Simulation summary

wurtzite AlN with Sr on 8.33% of the cation sites and Sn on 8.33% of the cation sites, stress-free, one quasi-random Al40Sr4Sn4N48 cell, single domain
functional: DFT (LDA)
remark: not checked against measurements
elastic stiffness C11: 317 GPa
elastic stiffness C12: 131 GPa
elastic stiffness C13: 111 GPa
elastic stiffness C33: 307 GPa
elastic stiffness C44: 90 GPa

ZrO2 (polar orthorhombic Pca2₁) doped with Ga on 6.25% of the cation sublattice and charge-balanced by vacancies on 1.56% of O sites, (001)-oriented film, ε = +3% (biaxial), one Zr30Ga2O63 special quasirandom structure, monodomain, x1 along the long cell axis, x3 along P referenced to fluorite
functional: r2SCAN+rVV10
remark: not checked against measurements; the polar phase is strongly distorted
elastic stiffness C11: 168 GPa
elastic stiffness C22: 326 GPa
elastic stiffness C33: 333 GPa
elastic stiffness C23: 108 GPa
elastic stiffness C13: 60 GPa
elastic stiffness C12: 34 GPa

gadolinium-doped wurtzite Ga0.75Sc0.25N (8.33% of cation sites), no applied stress, one SQS realization with cell contents Ga32Sc12Gd4N48, uniformly poled (one domain)
functional: DFT (r2SCAN)
remark: not checked against measurements
elastic stiffness C11: 265 GPa
elastic stiffness C12: 137 GPa
elastic stiffness C13: 116 GPa
elastic stiffness C33: 228 GPa
elastic stiffness C44: 73 GPa

wurtzite AlN co-doped with Li (4.17% of cation sites) and Ti (8.33% of cation sites), no applied stress, one SQS realization with cell contents Al42Ti4Li2N48, uniformly poled (one domain)
functional: DFT (r2SCAN)
remark: not checked against measurements
elastic stiffness C11: 366 GPa
elastic stiffness C12: 133 GPa
elastic stiffness C13: 111 GPa
elastic stiffness C33: 326 GPa
elastic stiffness C44: 112 GPa

polar orthorhombic ZrO2 whose cation sites are 12.5% La and 6.25% Ti, with 3.12% of the O sites vacant to compensate, fully relaxed (zero stress), one Zr26La4Ti2O62 SQS realization, single ferroelectric domain, Voigt axes 1 ∥ long lattice vector and 3 ∥ P counted from fluorite
functional: hybrid DFT (HSE06)
remark: not checked against measurements; the polar phase is strongly distorted
elastic stiffness C11: 284 GPa
elastic stiffness C22: 364 GPa
elastic stiffness C33: 335 GPa
elastic stiffness C23: 125 GPa
elastic stiffness C13: 80 GPa
elastic stiffness C12: 125 GPa

wurtzite AlN co-doped with Ca (16.7% of cation sites) and Si (16.7% of cation sites), (0001) growth plane, +2% biaxial strain, one quasi-random Al32Ca8Si8N48 simulation cell, free of domain walls
functional: DFT (LDA)
remark: not checked against measurements
elastic stiffness C11: 281 GPa
elastic stiffness C12: 111 GPa
elastic stiffness C13: 105 GPa
elastic stiffness C33: 255 GPa
elastic stiffness C44: 97 GPa

polar orthorhombic (Pca21) Hf0.5Zr0.5O2 with Sc on 6.25% of the cation sites and compensating vacancies on 1.56% of the O sites, (111) film at -1% biaxial strain, one quasi-random Hf15Zr15Sc2O63 cell, single domain, axis 1 the long one and 3 along the polarization as counted from fluorite
functional: r2SCAN+rVV10
remark: not checked against measurements
elastic stiffness C11: 404 GPa
elastic stiffness C22: 401 GPa
elastic stiffness C33: 398 GPa
elastic stiffness C23: 137 GPa
elastic stiffness C13: 128 GPa
elastic stiffness C12: 167 GPa

ZrO2 (polar orthorhombic Pca2₁) doped with Mn on 6.25% of the cation sublattice and charge-balanced by vacancies on 3.12% of O sites, fully relaxed (zero stress), one Zr30Mn2O62 SQS realization, single ferroelectric domain, Voigt axes 1 ∥ long lattice vector and 3 ∥ P counted from fluorite
functional: DFT (r2SCAN)
remark: not checked against measurements
elastic stiffness C11: 321 GPa
elastic stiffness C22: 355 GPa
elastic stiffness C33: 364 GPa
elastic stiffness C23: 123 GPa
elastic stiffness C13: 100 GPa
elastic stiffness C12: 125 GPa

wurtzite ZnO with Be on 8.33% of the cation sites, (0001) film at -3% biaxial strain, one quasi-random Zn44Be4O48 cell, single domain
functional: DFT (r2SCAN)
remark: not checked against measurements
elastic stiffness C11: 228 GPa
elastic stiffness C12: 141 GPa
elastic stiffness C13: 126 GPa
elastic stiffness C33: 293 GPa
elastic stiffness C44: 36 GPa

Hf0.5Zr0.5O2:(Ga,Ta) in the polar Pca2₁ phase, on 12.5% and 12.5% of cation sites respectively, fully relaxed (zero stress), one Hf12Zr12Ga4Ta4O64 SQS realization, single ferroelectric domain, Voigt axes 1 ∥ long lattice vector and 3 ∥ P counted from fluorite
functional: DFT-PBEsol
remark: not checked against measurements
elastic stiffness C11: 262 GPa
elastic stiffness C22: 349 GPa
elastic stiffness C33: 363 GPa
elastic stiffness C23: 121 GPa
elastic stiffness C13: 75 GPa
elastic stiffness C12: 95 GPa

wurtzite GaN with Sc on 25% of the cation sites, (0001) film at +2% biaxial strain, one quasi-random Ga36Sc12N48 cell, single domain
functional: DFT (r2SCAN)
remark: not checked against measurements
elastic stiffness C11: 277 GPa
elastic stiffness C12: 118 GPa
elastic stiffness C13: 109 GPa
elastic stiffness C33: 229 GPa
elastic stiffness C44: 89 GPa

wurtzite Al0.83Sc0.17N with Gd on 2.08% of the cation sites, stress-free, one quasi-random Al39Sc8GdN48 cell, single domain
functional: DFT (r2SCAN)
remark: not checked against measurements
elastic stiffness C11: 339 GPa
elastic stiffness C12: 141 GPa
elastic stiffness C13: 123 GPa
elastic stiffness C33: 282 GPa
elastic stiffness C44: 104 GPa

strontium-substituted HfO2 in the ferroelectric o-phase (Pca21) with a cation doping level of 6.25%, a compensating vacancy concentration of 3.12% of O sites and sequential dopant filling of adjacent (001) cation layers, cell and ions relaxed to zero stress, Hf30Sr2O62 cell, single-domain state, 1 along the long axis, 3 along P measured from the fluorite phase
functional: DFT (r2SCAN)
remark: not checked against measurements
elastic stiffness C11: 361 GPa
elastic stiffness C22: 355 GPa
elastic stiffness C33: 377 GPa
elastic stiffness C23: 118 GPa
elastic stiffness C13: 111 GPa
elastic stiffness C12: 135 GPa

wurtzite Al0.67Sc0.33N co-doped with Ca (4.17% of cation sites) and Si (4.17% of cation sites), no applied stress, one SQS realization with cell contents Al28Sc16Si2Ca2N48, uniformly poled (one domain)
functional: DFT-PBEsol
remark: not checked against measurements
elastic stiffness C11: 276 GPa
elastic stiffness C12: 141 GPa
elastic stiffness C13: 130 GPa
elastic stiffness C33: 187 GPa
elastic stiffness C44: 89 GPa

polar orthorhombic HfO2 whose cation sites are 3.12% La and 3.12% Sc, with 1.56% of the O sites vacant to compensate, fully relaxed (zero stress), one Hf30LaScO63 SQS realization, single ferroelectric domain, Voigt axes 1 ∥ long lattice vector and 3 ∥ P counted from fluorite
functional: hybrid DFT (HSE06)
remark: not checked against measurements
elastic stiffness C11: 360 GPa
elastic stiffness C22: 393 GPa
elastic stiffness C33: 394 GPa
elastic stiffness C23: 124 GPa
elastic stiffness C13: 103 GPa
elastic stiffness C12: 135 GPa

yttrium-doped wurtzite Al0.67Sc0.33N (8.33% of cation sites), (0001) growth plane, +2% biaxial strain, one quasi-random Al28Sc16Y4N48 simulation cell, free of domain walls
functional: DFT-PBEsol
remark: not checked against measurements
elastic stiffness C11: 256 GPa
elastic stiffness C12: 143 GPa
elastic stiffness C13: 130 GPa
elastic stiffness C33: 130 GPa
elastic stiffness C44: 108 GPa

polar orthorhombic (Pca21) Hf0.5Zr0.5O2 with Gd on 12.5% of the cation sites, Ti on 6.25% of the cation sites and compensating vacancies on 3.12% of the O sites, stress-free, one quasi-random Hf13Zr13Gd4Ti2O62 cell, single domain, axis 1 the long one and 3 along the polarization as counted from fluorite
functional: hybrid DFT (HSE06)
remark: not checked against measurements; the polar phase is strongly distorted
elastic stiffness C11: 341 GPa
elastic stiffness C22: 387 GPa
elastic stiffness C33: 389 GPa
elastic stiffness C23: 126 GPa
elastic stiffness C13: 104 GPa
elastic stiffness C12: 133 GPa

HfO2 (polar orthorhombic Pca2₁) doped with Sc on 6.25% of the cation sublattice and charge-balanced by vacancies on 1.56% of O sites, (111)-oriented film, ε = -3% (biaxial), one Hf30Sc2O63 special quasirandom structure, monodomain, x1 along the long cell axis, x3 along P referenced to fluorite
functional: DFT-PBEsol
remark: not checked against measurements
elastic stiffness C11: 435 GPa
elastic stiffness C22: 407 GPa
elastic stiffness C33: 397 GPa
elastic stiffness C23: 146 GPa
elastic stiffness C13: 152 GPa
elastic stiffness C12: 192 GPa

polar orthorhombic (Pca21) ZrO2 with Y on 18.8% of the cation sites and compensating vacancies on 4.69% of the O sites, stress-free, one quasi-random Zr26Y6O61 cell, single domain, axis 1 the long one and 3 along the polarization as counted from fluorite
functional: DFT (r2SCAN)
remark: not checked against measurements; the polar phase is strongly distorted; a more distorted form of the stress-free polar phase is lower
elastic stiffness C11: 299 GPa
elastic stiffness C22: 371 GPa
elastic stiffness C33: 374 GPa
elastic stiffness C23: 127 GPa
elastic stiffness C13: 94 GPa
elastic stiffness C12: 119 GPa

lanthanum-doped wurtzite AlN (16.7% of cation sites), (0001) growth plane, +3% biaxial strain, one quasi-random Al40La8N48 simulation cell, free of domain walls
functional: DFT-PBEsol
remark: not checked against measurements
elastic stiffness C11: 236 GPa
elastic stiffness C12: 96 GPa
elastic stiffness C13: 97 GPa
elastic stiffness C33: 237 GPa
elastic stiffness C44: 82 GPa

Hf0.5Zr0.5O2 (polar orthorhombic Pca2₁) doped with Er on 6.25% of the cation sublattice and charge-balanced by vacancies on 1.56% of O sites, (111)-oriented film, ε = -2% (biaxial), one Hf15Zr15Er2O63 special quasirandom structure, monodomain, x1 along the long cell axis, x3 along P referenced to fluorite
functional: DFT (r2SCAN)
remark: not checked against measurements
elastic stiffness C11: 400 GPa
elastic stiffness C22: 402 GPa
elastic stiffness C33: 398 GPa
elastic stiffness C23: 139 GPa
elastic stiffness C13: 135 GPa
elastic stiffness C12: 170 GPa

wurtzite AlN with Sr on 4.17% of the cation sites and Ge on 4.17% of the cation sites, stress-free, one quasi-random Al44Sr2Ge2N48 cell, single domain
functional: DFT (r2SCAN)
remark: not checked against measurements
elastic stiffness C11: 368 GPa
elastic stiffness C12: 132 GPa
elastic stiffness C13: 105 GPa
elastic stiffness C33: 357 GPa
elastic stiffness C44: 110 GPa

o-HfO2 (Pca2₁, polar), (111) thin film under +1% epitaxial strain, equal biaxial, single-domain, Cartesian 1 along the longest lattice vector, 3 along +P with fluorite as the zero of polarization
functional: r2SCAN+rVV10
remark: not checked against measurements
elastic stiffness C11: 379 GPa
elastic stiffness C22: 411 GPa
elastic stiffness C33: 403 GPa
elastic stiffness C23: 128 GPa
elastic stiffness C13: 105 GPa
elastic stiffness C12: 141 GPa

wurtzite ZnO with Ca on 25% of the cation sites, (0001) film at -3% biaxial strain, one quasi-random Zn36Ca12O48 cell, single domain
functional: DFT-PBEsol
remark: not checked against measurements
elastic stiffness C11: 165 GPa
elastic stiffness C12: 111 GPa
elastic stiffness C13: 102 GPa
elastic stiffness C33: 188 GPa
elastic stiffness C44: 22 GPa